Computed values

MgHfTiO5 (space group Amm2), -2% biaxial strain in the (100) plane / DFT (PBEsol) / lattice constant a 10.34 Å / b 3.779 Å / c lattice constant 9.796 Å / calculated density 5.738 g cm⁻³ / average nearest-neighbor distance 1.930 Å / shortest Ti–neighbor distance in the first coordination shell 1.788 Å